Computed values

formula, space group, method, average ²⁹Si chemical shift [ppm]
Cu4Si5S8, I-4m2, "an NMR calculation (GIPAW in r2SCAN-L, calibrated on measured shifts)", 0